DFT results

Q: What does r2SCAN+rVV10//rev-vdW-DF2 give for the reaction Al(C2H5)2(EtCp)* → Al(C2H5)2* + (EtCp)* on Al-terminated NiAl(100) (remark: the same calculation in rev-vdW-DF2 missed its lab check)?
A: The transition-state energy relative to the gas-phase reactant is -2.42 eV.

Task: estimate the rev-vdW-DF2 result for the reaction Ir(hfac)(CO)2* → Ir(CF3C(O)CC(CF3)O)(CO)2* + H* on Ir(211) precovered with 7.7 NH per nm² (1.82 nm² cell, hfac: hexafluoroacetylacetonate) (remark: this method missed its lab check on clean surfaces' barriers; the barrier may be far too high, as the path may not begin at the reactant's lowest pose).
Answer: transition-state energy relative to the gas-phase reactant -0.16 eV

Task: estimate the optB88-vdW//rev-vdW-DF2 result for the reaction MoO2(acac)2* → MoO2(acac)* + acac* on Mo(110) precovered with 1.1 acac per nm² (1.75 nm² cell, acac: acetylacetonate) (remark: the same calculation in rev-vdW-DF2 missed its lab check on clean surfaces' barriers; the barrier may be far too high, as the path may not begin at the reactant's lowest pose; the search may have missed a lower arrangement of the layer).
Answer: transition-state energy relative to the gas-phase reactant -5.70 eV

Q: What does RPBE//rev-vdW-DF2 give for the reaction Rh(EtCp)(cod)* → Rh(cod)* + (EtCp)* on Rh(111) precovered with 10.2 H per nm² (1.57 nm² cell, cod: 1,5-cyclooctadiene) (remark: the path may rise further; any barrier to entering the layer is left out; only an estimate, as no saddle converged)?
A: The transition-state energy relative to the gas-phase reactant is 1.19 eV.

Task: estimate the optB88-vdW//rev-vdW-DF2 result for the reaction Ru(cymene)(chd)* → Ru(cymene)* + chd* on Ru(10-15) precovered with 5.9 O per nm² (1.69 nm² cell, chd: 1,3-cyclohexadiene, cymene: p-cymene) (remark: the same calculation in rev-vdW-DF2 missed its lab check on clean surfaces' barriers; the barrier may be far too high, as the path may not begin at the reactant's lowest pose; the layer rearranges into a higher form than its reference, and a lower one may exist; the search may have missed a lower arrangement of the layer).
Answer: transition-state energy relative to the gas-phase reactant -2.69 eV and ΔE_a,app (covered − clean), with gas-phase reference states 2.42 eV

Q: What does optB88-vdW//rev-vdW-DF2 give for the reaction SiH3Cl* → SiH2Cl* + H* on Si-terminated CoSi2(111) precovered with 1.8 PF3 per nm² (1.12 nm² cell) (remark: the same calculation in rev-vdW-DF2 missed its lab check on clean surfaces' barriers; any barrier to entering the layer is left out; the saddle is mainly another motion than the bond's breaking; DFT didn't follow the whole path)?
A: The transition-state energy relative to the gas-phase reactant is 0.21 eV.

Q: What does RPBE//rev-vdW-DF2 give for the reaction Ti(N(CH3)2)3(Cp)* → Ti(CH3NCH2)(N(CH3)2)2(Cp)* + H* on Si-terminated C54-TiSi2(111) precovered with 3.3 N(CH3)2 per nm² (1.82 nm² cell) (remark: the surface itself rearranges)?
A: The transition-state energy relative to the gas-phase reactant is 2.15 eV.

Task: estimate the RPBE//rev-vdW-DF2 result for the elementary step Si2Cl6* → SiCl2SiCl3* + Cl* on NiSi(111) (Ni/Si termination, CO precoverage 6.9 nm⁻²) (periodic surface cell of 1.16 square nanometres) (remark: the surface itself rearranges; the barrier may be too low, as DFT didn't follow the whole path).
Answer: transition-state energy relative to the gas-phase reactant 2.21 eV

Task: estimate the rev-vdW-DF2 result for the surface reaction MoBr4* → MoBr3* + Br* on silicon-terminated tetragonal MoSi2(112) precovered with 4.0 N(CH3)2/nm² (periodic surface cell of 1.24 square nanometres) (remark: this method missed its lab check on clean surfaces' barriers; the surface itself rearranges; the layer rearranges into a higher form than its reference, and a lower one may exist; the path may rise further; only an estimate, as no saddle converged).
Answer: transition-state energy relative to the gas-phase reactant 0.32 eV

Q: What does RPBE//rev-vdW-DF2 give for the reaction Mo((CH3)3CN)2(N(CH3)2)2* → Mo((CH3)3CN)2(CH3NCH2)(N(CH3)2)* + H* on Si-terminated Mo5Si3(110)?
A: The transition-state energy relative to the gas-phase reactant is 2.60 eV.

Task: estimate the optB88-vdW//rev-vdW-DF2 result for the reaction Ru(chd)(CO)3* → Ru(chd)(CO)2* + CO* on Al-terminated RuAl(100) precovered with 1.9 CH3CH(CH2)CH3 per nm² (1.61 nm² cell, chd: 1,3-cyclohexadiene) (remark: the same calculation in rev-vdW-DF2 missed its lab check on clean surfaces' barriers; any barrier to entering the layer is left out; DFT didn't follow the whole path).
Answer: transition-state energy relative to the gas-phase reactant -1.34 eV

Q: What does optB88-vdW//rev-vdW-DF2 give for the reaction Ni(CH2CHCH2)(Cp)* → Ni(CH2CHCH2)* + (Cp)* on Ni-terminated δ-Ni2Si(100) (axes b < a < c) precovered with 2.9 N(CH3)2 per nm² (periodic surface cell of 1.05 square nanometres) (remark: the same calculation in rev-vdW-DF2 missed its lab check on clean surfaces' barriers; the barrier may be too high, as the path starts above the reactants' lowest state; the layer rearranges into a higher form than its reference, and a lower one may exist)?
A: The transition-state energy relative to the gas-phase reactant is -0.22 eV.

Task: estimate the optB88-vdW//rev-vdW-DF2 result for the surface reaction TaI5* → TaI4* + I* on silicon-terminated TaSi2(10-12) precovered with 3.9 N(CH3)2/nm² (periodic surface cell of 1.53 square nanometres) (remark: the same calculation in rev-vdW-DF2 missed its lab check on clean surfaces' barriers; the surface itself rearranges).
Answer: transition-state energy relative to the gas-phase reactant -0.61 eV

Task: estimate the RPBE//rev-vdW-DF2 result for the reaction ScCp2Cl* → ScCp2* + Cl* on Al/Sc-terminated Al3Sc(111) precovered with 6.9 Cl per nm² (periodic surface cell of 2.03 square nanometres) (remark: the barrier may be too high, as the path starts above the reactants' lowest state; any barrier to entering the layer is left out).
Answer: transition-state energy relative to the gas-phase reactant 2.02 eV

Q: What does optB88-vdW//rev-vdW-DF2 give for the reaction I2* → 2 I* on Si-terminated MnP-type RhSi(011) (axes b < a < c) precovered with 8.8 Cl per nm² (1.58 nm² cell) (remark: the same calculation in rev-vdW-DF2 missed its lab check on clean surfaces' barriers; the saddle has no imaginary mode on a rigid slab; any barrier to entering the layer is left out)?
A: The transition-state energy relative to the gas-phase reactant is -0.11 eV.

Q: What does optB88-vdW//rev-vdW-DF2 give for the reaction SiHCl3* → SiHCl2* + Cl* on Ru/Si-terminated CsCl-type RuSi(110) precovered with 12.3 O per nm² (0.97 nm² cell) (remark: the same calculation in rev-vdW-DF2 missed its lab check on clean surfaces' barriers; the layer has a lower arrangement that the search missed; the barrier may be too high, as the path starts above the reactants' lowest state; the surface itself rearranges; counts from the reactant's rearranged layer; the top may be too high, as its layer is in a higher form than the reactant's; the search may have missed a lower arrangement of the layer; may include a further rebuilding of the surface)?
A: The transition-state energy relative to the gas-phase reactant is 2.44 eV.

Task: estimate the RPBE//rev-vdW-DF2 result for SiBr3N(CH3)2* → N(CH3)2* + SiBr3* on HfSi(210) (Si-term., b < c < a) (remark: the path may rise further; a lower path, on which other bonds change too, may exist; only an estimate, as no saddle converged).
Answer: transition-state energy relative to the gas-phase reactant 0.98 eV

Q: What does rev-vdW-DF2 give for the formation of N(CH3)2* and SiH3* from SiH3N(CH3)2* on the Si-terminated (10-12) face of NbSi2 precoated with silicon at 13.7 at./nm² (periodic surface cell of 1.53 square nanometres) (remark: this method missed its lab check on clean surfaces' barriers; the layer has a lower arrangement that the search missed; the surface itself rearranges)?
A: The transition-state energy relative to the gas-phase reactant is -0.40 eV.